When Pd₉LaBa₂ (#166) is calculated with r2SCAN, the Ba 5d PDOS at E_F (states/eV/Ba atom) is 0.077, the La 5d PDOS at E_F (states/eV/La atom) is 0.14, the La 4f PDOS at E_F (states/eV/La atom) is 0.020 and the Pd 4d PDOS at E_F (states/eV/Pd atom) is 0.52.

We ran r2SCAN on TiV2Ir (P42/mmc) and found that its Ti 3d PDOS at E_F (states/eV/Ti atom) is 0.61, its V 3d PDOS at E_F (states/eV/V atom) is 0.66 and its Ir 5d PDOS at E_F (states/eV/Ir atom) is 0.24.

We ran r2SCAN on Ta2VMo (Fm-3m) and found that its Ta 5d PDOS at E_F (states/eV/Ta atom) is 0.61, its V 3d PDOS at E_F (states/eV/V atom) is 0.92 and its Mo 4d PDOS at E_F (states/eV/Mo atom) is 0.44.

We ran r2SCAN on RhCd₂K₃O₆ (#12) and found that its Cd 4d PDOS at E_F (states/eV/Cd atom) is 0.015, its Rh 4d PDOS at E_F (states/eV/Rh atom) is 0.97 and its O 2p PDOS at E_F (states/eV/O atom) is 0.15.